Simulation summary

We ran r2SCAN with HSE06 band edges on La incorporated on the Sr sublattice in tetragonal strontium stannate (in the growth that favours it most) and found that its formation energy at the VBM for charge state +1 is -3.05 eV and its formation energy at the VBM for charge state 0 is 0.42 eV.